Calculated properties

compound & case & method & remark & Bader charge of As (ground state) [e] & Bader charge of As (with the core hole, counting its charge) [e] \\
\hline
clean (110) surface of GaAs & surface As atom (bonded to 3 Ga, and to Ti of the adsorbate; 0.3 Å below the adsorbate-free surface's top heavy atom) beside the adsorbed product of the step TiCl4 → TiCl3* + Cl*, coverage 0.74 per nm² & r2SCAN on r2SCAN+rVV10 geometries & the product may have lower forms & -0.83 & -0.84 \\